Formula, Symmetry, Case, Theory, E_vac − E_VBM [eV]
GeBr2, Fd-3m, (100) surface, r²SCAN, 6.51
Ba2Co3O6(O2), I-42m, (103) surface, r²SCAN, 4.65
ScIn3N4, P63mc, (10-10) surface, r²SCAN, 5.28
ScTiO3, R-3, (0001) surface, r²SCAN, 3.19